Calculated properties

(010)-oriented Ga1 Sb1 Zr2 surface in Amm2, #38, thickness t = 7.7 Å; GGA-PBEsol; E_surf 1.85 J m-2
(112̄0)-oriented C2 Hf1 Nb1 surface in R3̄m, #166, thickness t = 8.0 Å; GGA-PBE; E_surf 3.24 J m-2
(110)-oriented Co1 Fe2 Mn1 surface in P4/mmm, #123, thickness t = 3.9 Å; GGA-PBEsol; E_surf 2.95 J m-2
(010)-oriented Mo3 Nb1 W2 surface in Cmm2, #35, thickness t = 6.8 Å; r2SCAN meta-GGA (remark: doubtful: it includes the strain energy of another functional's geometry); E_surf 3.17 J m-2
(0001)-oriented phenacite-type Ge₃N₄ surface, thickness t = 4.7 Å; MACE-MPA-0+D3(BJ) (machine-learned potential); E_surf 2.01 J m-2
(001)-oriented rock-salt ScN surface in Fm3̄m, #225, thickness t = 4.5 Å; GGA-PBE (remark: doubtful: it includes the strain energy of another functional's geometry); E_surf 1.13 J m-2
(110)-oriented fluorite-type CoSi₂ surface in Fm3̄m, #225, thickness t = 3.8 Å; rev-vdW-DF2 (remark: doubtful: it includes the strain energy of another functional's geometry); E_surf 1.84 J m-2
(0001)-oriented ordered Hf₀.₂₅Ti₀.₇₅ surface in P6₃/mmc, #194, thickness t = 9.3 Å; PET-OMat-S (machine-learned potential); E_surf 1.69 J m-2